Simulation summary

When substitutional beryllium on the boron site neighboring substitutional beryllium on the boron site in c-boron nitride (charge -1, spin 1/2, about C2v symmetry, nucleus: B with 4 N at 1.53 to 1.57 Å, 2.95 Å from the atom with the most spin, mean of 4 alike) is calculated with r2SCAN on HSE06 geometries (remark: in a test radical the isotropic part was over 25% off the all-electron value), the isotropic ¹¹B hyperfine coupling a is -6.27 MHz and the axial ¹¹B hyperfine coupling b (A∥ = a + 2b) is 0.50 MHz.